Calculated properties

Crystal  Symmetry  System  Functional  Calculated bandgap [eV]  experimental value
tantalum zirconium telluride (TaZr2Te6)  P-3m1  -  HSE06+D3(BJ)  0.00  -
Mg4InGaAs2N8  Pm  constrained to the Mg4InGaSb2N8 lattice  DD-RSH-CAM  3.23  -
cadmium iron silicide (Cd2Fe3Si)  R-3m  (0001) biaxial strain, ε∥ = +2.4%, ε⊥ = 0  HSE06  0.00  -
bismuth gallium phosphide (Bi3GaP4)  Pm  constrained to the In3GaP4 lattice  HSE06  0.00  -
silver indium scandium oxide (Ag2InScO4)  P-3m1  -  mTASK  1.87  -
BeAg2SiSe4  I-4  -  HSE06  2.45  -
strontium silver silicide (SrAgSi3)  Fmm2  -  rSCAN  0.00  -
Mg2NF  I41/amd  at 20 GPa  HSE06  4.24  -
In3Ga2P2As3  C2  -  B1WC  1.07  -
vanadium molybdenum oxide (V2MoO8)  Cmm2  uniaxial [010] strain of -1.5%  HSE06  2.30  -
vanadium niobium nitride (VNb4N5)  P-6m2  -  mBEEF  0.00  -
TiZr5C3  R3  on the lattice of TiTa5C3  HSE06  0.00  -
Cd4HgSeTe4  I-4m2  -  vdW-DF  0.19  -
beryllium zinc selenide (BeZnSe2)  I-42d  -  RS-DDH  3.76  -
sodium palladium oxide (Na2Pd3O4)  Immm  uniaxial [001] strain of +1%  DD-RSH-CAM  2.74  -
CdHg2Se3  P3m1  -  HSE06  0.27  -
BaCaGa intermetallic  I4mm  -  HISS+SOC  0.00  -
Pd2NiSi6  P-3m1  -  HSE06  0.00  -
CsIrTe2  R-3m  +2.25% uniaxial strain along [0001]  HSE06  1.60  -
magnesium zinc sulfide (MgZnS2)  I-42d  uniaxial [110] strain of +1%  r2SCAN  3.35  -
CoV  P4/mmm  -  SOGGA  0.00  -
MgHfPtZn intermetallic  F-43m  under 10 GPa pressure  HSE06  0.00  -
lithium aluminum fluoride (Li2AlF5)  P4/mmm  -  SCAN  6.78  -
chalcopyrite AgAlTe2  -  -  HSE06  2.05  band gap = 2.2 eV (chalcopyrite)
Al5P2AsBi2  C2  -  PBE0  2.23  -
InGaAl2Sb2As2  Cm  +2.4% uniaxial strain along [010]  M06-2X  3.35  -
RbNaCa2AsSb  P4mm  -  HSE06  1.54  -
In2Ga2P3As  Fmm2  -  GW (G0W0@r2SCAN)  1.50  -
berndtite (SnS2)  P-3m1  sheared by +0.75% between the [1-100] and [0001] axes  HSE06+D3(BJ)  2.23  SnS2 (P-3m1): band gap = 2.21 eV (single crystal, grown by chemical vapor transport)
CdSiN2  R-3m  constrained to the CdCN2 lattice  HSE06  0.00  -
Hf2PtS5Se  P3m1  uniaxial [1-100] strain of -1%  HSE06+D3(BJ)  0.94  -
Sc3Pt2Mg  P4/mmm  -  HSE06  0.00  -